First-principles data

[r2SCAN] TcTi₃N [Pm3̄m]: magnetic moment per atom = 0.1 Bohr magnetons per atom
[r2SCAN+rVV10] tetragonal thallium indium telluride [I4/mcm]: magnetic moment per atom = 0.0 Bohr magnetons per atom
[r2SCAN+rVV10] BeCN2 [P63/mmc]: magnetic moment per atom = 0.0 Bohr magnetons per atom
[r2SCAN] Ca₂AgF₇ [P1̄]: magnetic moment per atom = 0.0 Bohr magnetons per atom
[HSEsol] CuSe3Br [Pmna]: magnetic moment per atom = 0.0 Bohr magnetons per atom
[HSE06] ZnMgBaP₂ [P3m1]: magnetic moment per atom = 0.0 Bohr magnetons per atom
[HSE06] Ba2ZnAs2 [Ibam]: magnetic moment per atom = 0.0 Bohr magnetons per atom
[PBE] Hf₂GeO₆ [C2/c]: magnetic moment per atom = 0.0 Bohr magnetons per atom